According to DFT (r2SCAN), an O atom (bonded to 1 In, 1 Ga and 1 Zn; to 1 In, 1 Ga and 2 Zn without the defect; 2.85 Å from the defect) at an O vacancy holding one H (charge -1; as H on metal; the missing O was bonded to 1 In and 2 Zn; nearest metals Zn at 1.2 Å, In at 1.9 Å, Zn at 2.1 Å, Ga at 3.1 Å and Zn at 3.7 Å) in underdense amorphous InGaZnO<sub>4</sub> of density 5.53 g/cm³ (remark: not checked against measurements; a learned potential made the glass; metals trap two of the electrons, and in HSE06 such forms are almost never as stable as charge +1; includes a lasting rearrangement of the glass; without the cell's charged background, about 0.2 eV higher per unit of positive charge; with the core hole its sign may differ) has an initial-state O 1s binding-energy shift (relative to its element's mean in the defect-free film) of 0.38 eV and an initial-state O 1s binding-energy shift (relative to the same atom without the defect) of 0.11 eV.
At the DFT (r2SCAN) level, an O atom (bonded to 3 In; 3.41 Å from the defect) at an O vacancy (charge +2; the missing O was bonded to 4 In; nearest metals In at 2.1 Å, In at 2.4 Å, In at 2.6 Å, In at 2.6 Å and Zn at 3.4 Å) in amorphous indium gallium zinc oxide with an atomic ratio of In:Ga:Zn = 10:1:1 (remark: not checked against measurements; a learned potential made the glass; without the cell's charged background, about 0.2 eV higher per unit of positive charge; with the core hole its sign may differ) shows an initial-state O 1s binding-energy shift (relative to its element's mean in the defect-free film) of 0.17 eV and an initial-state O 1s binding-energy shift (relative to the same atom without the defect) of 0.16 eV.
At the DFT (r2SCAN) level, an O atom (bonded to 3 In and 1 Zn; 3.47 Å from the defect) at an O vacancy holding two H (charge +2; as one H on metal and a hydroxyl; the missing O was bonded to 3 In and 1 Zn; nearest metals In at 2.1 Å, In at 2.1 Å, In at 2.6 Å, Zn at 2.7 Å and In at 3.6 Å) in amorphous indium gallium zinc oxide with an atomic ratio of In:Ga:Zn = 5:1:3 (remark: not checked against measurements; a learned potential made the glass; includes a lasting rearrangement of the glass; without the cell's charged background, about 0.2 eV higher per unit of positive charge; with the core hole its sign may differ) shows an initial-state O 1s binding-energy shift (relative to its element's mean in the defect-free film) of 0.41 eV and an initial-state O 1s binding-energy shift (relative to the same atom without the defect) of 0.32 eV.
At the DFT (r2SCAN) level, an O atom (bonded to 2 In and 1 Ga; 2.82 Å from the defect) at interstitial H (charge +1; as a hydroxyl; nearest metals In at 2.6 Å, In at 2.8 Å, In at 2.9 Å, In at 3.0 Å and Ga at 3.1 Å) in amorphous indium gallium zinc oxide with an atomic ratio of In:Ga:Zn = 2:2:1 (remark: not checked against measurements; a learned potential made the glass; without the cell's charged background, about 0.2 eV higher per unit of positive charge; with the core hole its sign may differ) shows an initial-state O 1s binding-energy shift (relative to its element's mean in the defect-free film) of 0.35 eV and an initial-state O 1s binding-energy shift (relative to the same atom without the defect) of 0.11 eV.
According to DFT (r2SCAN), an O atom (neighbours Zn at 2.01 Å (which has 4 O), Zn at 2.05 Å (4 O), In at 2.18 Å (6 O), In at 2.19 Å (6 O)) in amorphous In-Zn oxide (In:Zn = 1:1) (defect-free, quenched sample 1) (remark: not checked against measurements; a learned potential made the glass) has an initial-state O 1s binding-energy shift (relative to its element's mean in the defect-free film) of -0.23 eV.
According to DFT (r2SCAN), an O atom (bonded to 2 Ga and 1 Zn; 2.75 Å from the defect) (the higher in shift of 2 such) at interstitial H (charge -1; as H on metal; nearest metals Ga at 1.6 Å, Zn at 1.8 Å, Ga at 2.9 Å, Ga at 3.2 Å and Zn at 3.2 Å) in amorphous Ga-Zn oxide (Ga:Zn = 2:1) (remark: not checked against measurements; a learned potential made the glass; usually not the lowest form at this charge; includes a lasting rearrangement of the glass; without the cell's charged background, about 0.2 eV higher per unit of positive charge; with the core hole its sign may differ) has an initial-state O 1s binding-energy shift (relative to its element's mean in the defect-free film) of 0.38 eV and an initial-state O 1s binding-energy shift (relative to the same atom without the defect) of 0.07 eV.
At the DFT (r2SCAN) level, an O atom (bonded to 3 Ga; 3.04 Å from the defect) at an O vacancy holding two H (charge +2; as one H on metal and a hydroxyl; the missing O was bonded to 3 Ga; nearest metals Ga at 2.0 Å, Ga at 2.2 Å, Ga at 2.6 Å, Ga at 3.2 Å and Ga at 3.4 Å) in amorphous InGaO_x (In/Ga = 1/5) (remark: not checked against measurements; a learned potential made the glass; without the cell's charged background, about 0.2 eV higher per unit of positive charge; with the core hole its sign may differ) shows an initial-state O 1s binding-energy shift (relative to its element's mean in the defect-free film) of 0.21 eV and an initial-state O 1s binding-energy shift (relative to the same atom without the defect) of 0.34 eV.
At the DFT (r2SCAN) level, an O atom (bonded to 1 In and 3 Zn; 2.98 Å from the defect) at an O vacancy holding one H (charge +1; as H on metal; the missing O was bonded to 2 In and 2 Zn; nearest metals In at 1.9 Å, Zn at 1.9 Å, In at 2.4 Å, Zn at 2.4 Å and Zn at 3.7 Å) in amorphous indium gallium zinc oxide with an atomic ratio of In:Ga:Zn = 2:1:3 (remark: not checked against measurements; a learned potential made the glass; without the cell's charged background, about 0.2 eV higher per unit of positive charge; with the core hole its sign may differ) shows an initial-state O 1s binding-energy shift (relative to its element's mean in the defect-free film) of -0.42 eV and an initial-state O 1s binding-energy shift (relative to the same atom without the defect) of -0.16 eV.
At the DFT (r2SCAN) level, an O atom (bonded to 2 In and 2 Zn; 2.86 Å from the defect) at an O vacancy holding one H (charge -1; as H on metal; the missing O was bonded to 1 In, 1 Ga and 1 Zn; nearest metals In at 1.7 Å, In at 2.0 Å, In at 2.3 Å, Zn at 2.3 Å and Zn at 3.7 Å) in amorphous In-Ga-Zn oxide (In:Ga:Zn = 5:1:6) (remark: not checked against measurements; a learned potential made the glass; the structure isn't a minimum in HSE06; metals trap two of the electrons, and in HSE06 such forms are almost never as stable as charge +1; without the cell's charged background, about 0.2 eV higher per unit of positive charge; with the core hole its sign may differ) shows an initial-state O 1s binding-energy shift (relative to its element's mean in the defect-free film) of -0.36 eV and an initial-state O 1s binding-energy shift (relative to the same atom without the defect) of 0.13 eV.
At the DFT (r2SCAN) level, an O atom (bonded to 2 In and 1 Ga; 2.91 Å from the defect) at an O vacancy (charge +2; the missing O was bonded to 1 In, 1 Ga and 2 Zn; nearest metals Zn at 2.4 Å, In at 2.4 Å, Zn at 2.6 Å, Ga at 2.8 Å and Ga at 3.6 Å) in amorphous indium gallium zinc oxide with an atomic ratio of In:Ga:Zn = 1:1:2 (remark: not checked against measurements; a learned potential made the glass; includes a lasting rearrangement of the glass; without the cell's charged background, about 0.2 eV higher per unit of positive charge; with the core hole its sign may differ) shows an initial-state O 1s binding-energy shift (relative to its element's mean in the defect-free film) of -0.83 eV and an initial-state O 1s binding-energy shift (relative to the same atom without the defect) of 0.24 eV.
At the DFT (r2SCAN) level, an O atom (bonded to 3 In; 3.96 Å from the defect) at interstitial H (charge +1; as a hydroxyl; nearest metals In at 2.5 Å, In at 2.7 Å, In at 2.7 Å, In at 2.9 Å and Ga at 2.9 Å) in amorphous indium gallium zinc oxide with an atomic ratio of In:Ga:Zn = 3:2:1 (remark: not checked against measurements; a learned potential made the glass; without the cell's charged background, about 0.2 eV higher per unit of positive charge; with the core hole its sign may differ) shows an initial-state O 1s binding-energy shift (relative to its element's mean in the defect-free film) of 0.20 eV and an initial-state O 1s binding-energy shift (relative to the same atom without the defect) of 0.23 eV.
At the DFT (r2SCAN) level, an O atom (bonded to 2 In and 1 Ga; 2.68 Å from the defect) at an O vacancy holding one H (charge +1; as H on metal; the missing O was bonded to 4 In; nearest metals In at 2.1 Å, In at 2.2 Å, In at 2.3 Å, Ga at 3.3 Å and In at 3.6 Å) in amorphous InGaO_x (In/Ga = 1/2) (remark: not checked against measurements; a learned potential made the glass; without the cell's charged background, about 0.2 eV higher per unit of positive charge; with the core hole its sign may differ) shows an initial-state O 1s binding-energy shift (relative to its element's mean in the defect-free film) of 0.04 eV and an initial-state O 1s binding-energy shift (relative to the same atom without the defect) of 0.03 eV.